1. Na2 Se3 U1 (C2/m, monoclinic): r2SCAN+rVV10 g(EF) 0.17 per eV per atom
2. LaFeAl9 (P63/mmc): r2SCAN meta-GGA real dielectric function ε1(633 nm) -6.4, imaginary part of the dielectric function at 633 nm 32
3. F1 Se2 Sn1 Sr1 (P4/nmm, tetragonal): r2SCAN meta-GGA modulus of elasticity in shear 20.5 GPa, Young's modulus 52.5 GPa, Poisson's ratio 0.28, density 5.26 g/cm3, bulk modulus under hydrostatic loading 34.3 GPa, universal anisotropy factor AU 1.7
4. Al2 Te3 (Cc, monoclinic): r2SCAN+rVV10 C44 18.0 GPa, C55 16.0 GPa, C66 17.5 GPa, C15 -0.4 GPa, C25 -0.6 GPa, C35 -2.0 GPa
5. Pd4 Rh1 Y1 (Cmmm, orthorhombic): r2SCAN meta-GGA volume per atom 17.4 A^3/atom
6. Ba3 O5 Te1 Yb2 (P4/mmm, tetragonal): r2SCAN meta-GGA electron effective mass mn* (density of states) 11 m_e, effective density of states in the conduction band at 300 K 8.9e+20 per cm³, energy separation to the next conduction band of the same spin 2.99 eV, effective mass (holes) 1.1 m_e, mdh* 2.6 m_e, effective valence band density of states (300 K) 1e+20 per cm³
7. Co2 Sc2 Zr1 (C2/c, monoclinic): r2SCAN meta-GGA g(EF) 0.80 per eV per atom
8. Ru2 Sc2 Y1 (P4/mbm, tetragonal): r2SCAN meta-GGA electric field gradient Vzz at Y 10.4 ×10²¹ V/m², ηQ(Y) 0.00, electric field gradient Vzz at Sc 1.09 ×10²¹ V/m², ηQ(Sc) 0.12, Sc NQCC (absolute value) 5.77 MHz, highest NQR transition frequency for Sc 1.24 MHz
9. Cu1 Y3 (Immm, orthorhombic): r2SCAN meta-GGA imaginary dielectric function ε2 (interband only) at 0.5 eV 72, imaginary dielectric function ε2 (interband only) at 0.75 eV 50, imaginary dielectric function ε2 (interband only) at 1 eV 25, imaginary dielectric function ε2 (interband only) at 1.25 eV 15, imaginary dielectric function ε2 (interband only) at 1.5 eV 13, imaginary dielectric function ε2 (interband only) at 2 eV 14
10. Au1 Ge4 Ir3 Sr2 (P-4m2, tetragonal): r2SCAN meta-GGA bare intraband plasma frequency ħω_p 3.93 eV, unscreened plasma energy (minimum over polarisation directions) 2.59 eV, lowest volume plasmon energy Ep 14.98 eV, LSPR quality factor −ε′/ε″ (λ = 633 nm) 0.71, solar absorptance of an opaque sample 36 %, luminous transmittance of a 10 nm thick film 38 %
11. MnFe (C2/m): r2SCAN meta-GGA volume per atom 13.1 A^3/atom
12. Ag2 Cu3 Pd6 (R-3m, rhombohedral): r2SCAN meta-GGA C11 252 GPa, C12 116 GPa, C13 112 GPa, C33 265 GPa, C44 46.2 GPa, C14 -23.6 GPa
13. Ga8 La1 Pd4 (I4/mmm, tetragonal): r2SCAN meta-GGA ρλ product along the least favorable axis 23.4 ×10⁻¹⁶ Ω m²
14. Au1 In2 Mg6 (P-62m, hexagonal): r2SCAN meta-GGA g(EF) 0.37 per eV per atom
15. Pt3 Sn4 (R-3m, rhombohedral): r2SCAN meta-GGA reflection dip wavelength λ_dip 530 nm, dip reflectivity R_dip 52 %
16. Co3 Ni1 Zr4 (Pmm2, orthorhombic): r2SCAN meta-GGA ρλ product along the least favorable axis 20.4 ×10⁻¹⁶ Ω m², current spin polarisation P 0.0 %